First-principles data

At the DFT (LDA) level, Rh3PbB in Pm-3m (compare: mixture) shows a V<sub>LDA</sub> of 13.85 Å^3/atom and an E<sub>form</sub> calculated within the LDA of -0.183 eV/atom. At the PET-MAD level, the (0001) surface of Ga2Ti4N3 in R-3m shows a transition-state energy for H<sub>2</sub> dissociation (MLIP energies and geometries) of 0.92 eV and a co-adsorption energy of neighbouring H<sub>2</sub> fragments from a machine-learning interatomic potential at its own optimised geometries of -0.17 eV. According to our DFT code (PBEsol), GaN: GaN with 2 Mg, 1 O and 2 H added, and 2 Ga and 1 N removed, in charge state −1, structure 2e3714 has a relative energy (starting structure = 0) of -2.25 eV. According to DFT-HSE06, TaIrTe<sub>2</sub> in P3m1 has a theoretical lowest direct bandgap of 1.18 eV. According to VASP (PBEsol with hybrid band edges), WSe<sub>2</sub> incorporating 20% MoSe<sub>2</sub> and 10^20.65 niobium atoms per cm³, grown at 1100 °C with anion share 0.75 under a hydrogen pressure of 10^−4 bar and subsequently heat-treated at 550 °C has a log₁₀ of the free-hole density n<sub>h</sub> in cm⁻³ of 20.65, an E<sub>A</sub> − E<sub>V</sub> of 0.141 eV and a μ − μ<sub>sat</sub> of -0.119 eV. At the r2SCAN+rVV10 level, Mo<sub>4</sub>CdB<sub>4</sub> in P-4m2 shows a volume of 11.4 Å^3/atom. At the r2SCAN+rVV10 level, the (0001) face of RbRaBaPt in P3m1 shows a γ<sub>surf</sub> of 0.18 J m⁻². At the DFT-PBE level, the (10-10) surface of CePa2 in P6/mmm shows a γ<sub>surf</sub> of 1.29 J m⁻².